Calculated properties

Compound	Space group	System	Theory	Remark	Result
HfZrO4	No. 7	(W(Hf) + Y(Zr)) complex, polar orthorhombic phase, Hf and Zr in alternate (001) planes, charge -1, spin 1, about C1 symmetry, nucleus: Zr with 7 O at 2.04 to 2.25 Å, 3.44 Å from the atom with the most spin	r2SCAN on HSE06 geometries	not checked against measurements	⁹¹Zr quadrupole coupling constant CQ 17.1 MHz
monoclinic ZrO2	No. 14	Pb(Zr) center, charge -1, spin 1/2, about C1 symmetry, nucleus: Zr with 7 O at 2.00 to 2.28 Å, 3.95 Å from the atom with the most spin	DD-PBE0 on HSE06 geometries	this charge is never the stable one	⁹¹Zr quadrupole coupling constant CQ -27.8 MHz; local spin population from Voronoi analysis 0.010 electrons